{"formula": "silicon", "case": "substitutional carbon dopant complexed with interstitial fluorine, charge 0, spin 1/2, about Cs symmetry, nucleus: Si with 1 F at 1.83 Å, 1 C at 1.95 Å and 2 Si at 2.38 to 2.39 Å, with the most spin", "xc": "PBEsol on HSE06 geometries", "remark": "this charge is never the stable one; probably depends on the cell's size; the isotropic part lacks core polarization", "A_iso(²⁹Si) [MHz]": -106, "anisotropic HF interaction constant b for ²⁹Si (defined by A∥ = a + 2b) [MHz]": -12.1}